* VMoF$_{6}$ (space group I4/mmm, tetragonal): DFT (PBEsol) (remark: doubtful) N(E) within ~0.4 eV of E$_{F}$ 0.443 states/eV per atom